Computed values

Calculations on N2H4 adsorbed on Ru(0001), with a full layer of H in fcc hollows (coverage 0.99 per nm², intact) with vdW-DF2 yield a length of the shortest adsorbate-to-surface N-Ru bond of 2.53 Å.